{"formula": "Ca₂NF", "sg": "Fd3̄m, cubic", "xc": "DFT (PBEsol)", "remark": "without LO-TO splitting", "highest optical phonon frequency at Γ [cm⁻¹]": 525}
{"formula": "ScPdSi", "sg": "P6̄m2, hexagonal", "xc": "PET-MAD-S 1.6 (machine-learned potential)", "remark": "without LO-TO splitting", "highest optical phonon frequency at Γ [cm⁻¹]": 335}
{"formula": "Cs₂Cu₂SSe", "sg": "Amm2, orthorhombic", "xc": "DFT (PBEsol)", "remark": "without LO-TO splitting", "highest optical phonon frequency at Γ [cm⁻¹]": 409}
{"formula": "Au₂CuSn₄", "sg": "C2/m, monoclinic", "xc": "PET-OMAD-S (machine-learned potential)", "remark": "without LO-TO splitting", "highest optical phonon frequency at Γ [cm⁻¹]": 194}